At the DFT-r2SCAN level, AgMgBa4Si2 in I4/mcm, tetragonal shows a D_calc of 4.80 g cm⁻³, a formation energy with respect to competing phases of 104 meV atom⁻¹, an E_coh of 3.07 eV atom⁻¹ and an electronic DOS g(E_F) of 0.59 per eV per atom.
According to r²SCAN+rVV10, CdHgMg2Te4 in Pmn2_1, orthorhombic has a total magnetic moment per atom of 0.0 μB per atom.
At the r²SCAN+rVV10 level, SnRh2ZnO6 in P2/c, monoclinic shows an average volume per atom of 11 Å³ per atom.
At the r²SCAN+rVV10 level, FeCoZnCuS4 in P2, monoclinic shows a largest local moment of 3.45 μB, a saturation magnetisation μ_0M_s of 0.00 T and an energy of the lowest non-ferromagnetic order relative to the ferromagnetic state of -286 meV per magnetic atom.
At the r²SCAN+rVV10 level, Sc2MgGeP4 in Pm shows a D_calc of 3.19 g cm⁻³, a formation energy with respect to competing phases of 64 meV atom⁻¹, an E_coh of 4.55 eV atom⁻¹ and an electronic DOS g(E_F) of 0.09 per eV per atom.
At the DFT-r2SCAN level, RhCo2(103) surface in I4/mmm, tetragonal shows a WF of 4.8 eV.
At the r²SCAN+rVV10 level, Ti2PtTe4 in P2_1/m, monoclinic (remark: the magnetic order is undecided) shows a total magnetic moment per atom of 0.3 μB per atom.
According to DFT-r2SCAN, GaFe5Mn2N8(021) surface in Cmm2, orthorhombic has a specific surface energy of 1.7 J/m².